Calculated properties

PBEsol+SOC gives the (001) surface of NaCl-type aluminium arsenide (7.9 Å film) a density of states within about 0.2 eV of the Fermi level of 0.534 states/eV per atom. revPBE gives the (110) surface of TiNbSi4 (F222) (8.3 Å film) a density of states within about 0.2 eV of the Fermi level of 0.519 states/eV per atom. rev-vdW-DF2 predicts that the (110) surface of ordered Hf₀.₅Ti₀.₅Si₂ (F222) (4.3 Å film) has a density of states within about 0.2 eV of the Fermi level of 0.506 states/eV per atom. PBE predicts that the (112̄0) surface of WC-type niobium(III) nitride (P6̄m2) (4.4 Å film) has a density of states within about 0.2 eV of the Fermi level of 0.860 states/eV per atom. PBE gives the (001) surface of Mo₂Fe (Fmmm) (12.9 Å film) a density of states within about 0.2 eV of the Fermi level of 0.885 states/eV per atom, a spin polarisation near the Fermi level of 6.92 % and a largest spin moment on one atom of 2.348 μB. PBE gives the (100) surface of TiCoNiSi₂ (I4̄m2) (5.4 Å film) a density of states within about 0.2 eV of the Fermi level of 1.171 states/eV per atom. AM05 gives the (110) surface of TiTaSi₄ (F222) (6.2 Å film) a density of states within about 0.2 eV of the Fermi level of 0.641 states/eV per atom. optB86b-vdW gives IrPtSi2 (P21/m) a density of states within about 0.2 eV of the Fermi level of 0.138 states/eV per atom.